According to HSE, Hf3Ti2In (Cmmm) (at 1.5 GPa) has a density of states within about 0.2 eV of the Fermi level of 0.755 states/eV per atom.

At the WC level, PdCu3 (Pmm2, No. 25) shows a density of states within about 0.2 eV of the Fermi level of 0.326 states/eV per atom and a mean Fermi velocity of 7.037 10⁵ m/s.

At the rVV10 level, TiMoS3Te (P3m1, No. 156) shows a density of states within about 0.2 eV of the Fermi level of 0.466 states/eV per atom, a spin polarisation near the Fermi level of 27.24 %, a shear modulus (Hill average) of 23.10 GPa, a Young's modulus (Hill average) of 60.13 GPa, an elastic constant C11 of 151.4 GPa and an elastic constant C12 of 46.47 GPa.

According to r²SCAN, ScCuSi (P63/mmc, No. 194) (biaxial ε∥ = -0.8%, (0001) plane) has a density of states within about 0.2 eV of the Fermi level of 0.409 states/eV per atom, an energy relative to the unstrained cell of 1.521 meV/atom and a mean in-plane stress, positive in tension of -1.877 GPa.

According to HSE, Zr3In2Zn (P4/mmm, No. 123) has a density of states within about 0.2 eV of the Fermi level of 0.531 states/eV per atom.

At the HSEsol level, CoNi5 (P4/mmm, No. 123) shows a density of states within about 0.2 eV of the Fermi level of 0.403 states/eV per atom, a spin polarisation near the Fermi level of -53.94 % and a largest spin moment on one atom of 2.163 μB.

According to OFR2, L21 MnCo2Ge (-0.8% uniaxial deformation along [111]) has a density of states within about 0.2 eV of the Fermi level of 0.315 states/eV per atom, a mean Fermi velocity of 5.150 10⁵ m/s, a spin polarisation near the Fermi level of 97.78 %, a largest spin moment on one atom of 3.072 μB, an energy relative to the unstrained cell of 1.014 meV/atom and a uniaxial stress, positive in tension of -3.025 GPa. Measurements on unstrained MnCo2Ge (Fm-3m) find an ordered moment of 3.61 μB (for Mn, spin moment, neutron scattering).

According to r2SCAN+rVV10, Ru3NiSi2 (P-4m2, No. 115) has a density of states within about 0.2 eV of the Fermi level of 0.970 states/eV per atom.